Simulation summary

1. B20 cobalt monosilicide, -1% (001) biaxial strain: PET-OMat-S (machine-learned potential) ΔE vs. the undeformed cell 2.728 meV atom⁻¹, average in-plane stress (σ_xx + σ_yy)/2 (tensile > 0) -4.088 GPa
2. phoenicochroite (CrPb2O5), +0.8% uniaxial deformation along [100]: LDA ΔE vs. the undeformed cell 0.239 meV atom⁻¹, σ_uniaxial (tensile > 0) 0.625 GPa
3. monoclinic ordered Ga0.75Al0.25P0.5As0.5 (Cm), +1.5% uniaxial deformation along [001]: GGA-PBE ΔE vs. the undeformed cell 1.785 meV atom⁻¹, σ_uniaxial (tensile > 0) 1.718 GPa
4. hexagonal ordered In0.5Ga0.5S (P-6m2), +1.5% (0001) biaxial strain: PET-OMat-S+D3(BJ) (machine-learned potential) ΔE vs. the undeformed cell 3.371 meV atom⁻¹, average in-plane stress (σ_xx + σ_yy)/2 (tensile > 0) 1.533 GPa
5. tetragonal ordered CuIn0.5Ga0.5Se2 (I-42m), +0.75% uniaxial deformation along [001]: AM05 ΔE vs. the undeformed cell 0.151 meV atom⁻¹, σ_uniaxial (tensile > 0) 0.282 GPa
6. monoclinic ordered In0.5Ga0.5N (Cm), +1.6% uniaxial deformation along [100]: GGA-PBE ΔE vs. the undeformed cell 2.027 meV atom⁻¹, σ_uniaxial (tensile > 0) 3.013 GPa
7. trigonal Sn5SiGe6 (P31m), shear strain of +1.5% between the [1-100] and [11-20] directions: r²SCAN ΔE vs. the undeformed cell 0.653 meV atom⁻¹, shear stress τ 0.565 GPa
8. ThTi2O6 (C2/c), +0.5% uniaxial strain along [010]: r²SCAN ΔE vs. the undeformed cell 0.168 meV atom⁻¹, σ_uniaxial (tensile > 0) 0.889 GPa
9. orthorhombic PtPdSi2 (Pmn21), +2.4% uniaxial deformation along [100]: SevenNet-0 (machine-learned potential) ΔE vs. the undeformed cell 0.991 meV atom⁻¹, σ_uniaxial (tensile > 0) 0.878 GPa
10. trigonal Pb2GeSe3 (P-3m1), shear strain of +2.4% between the [0001] and [1-100] directions: GGA-PBE ΔE vs. the undeformed cell 2.185 meV atom⁻¹, shear stress τ 1.054 GPa
11. In6As5Sb (Pm), +4.5% shear strain between [010] and [100]: GGA-PBE ΔE vs. the undeformed cell 4.896 meV atom⁻¹, shear stress τ 1.150 GPa
12. GeSi5N8 (I-4), +2% biaxial strain in the (110) plane, other dimensions held: GGA-PBEsol ΔE vs. the undeformed cell 14.21 meV atom⁻¹, average in-plane stress (σ_xx + σ_yy)/2 (tensile > 0) 11.31 GPa
13. orthorhombic Ag5In3Sb4 (Pmm2), shear strain of +1.8% between the [001] and [010] directions: GGA-PBEsol ΔE vs. the undeformed cell 0.385 meV atom⁻¹, shear stress τ 0.294 GPa
14. monoclinic Co3Ni2Si10 (C2/m), uniaxial strain ∥ [100]: -3%, transverse dimensions constant: GFN1-xTB (tight binding) ΔE vs. the undeformed cell 8.472 meV atom⁻¹, σ_uniaxial (tensile > 0) -6.888 GPa
15. rocksalt barium monotelluride (Fm-3m), +2.4% uniaxial deformation along [001]: MACE-MPA-0 (machine-learned potential) ΔE vs. the undeformed cell 5.086 meV atom⁻¹, σ_uniaxial (tensile > 0) 1.462 GPa
16. orthorhombic ordered TaW0.5Mo0.5C2 (Amm2), -3% (010) biaxial strain: r²SCAN (remark: doubtful) ΔE vs. the undeformed cell 48.99 meV atom⁻¹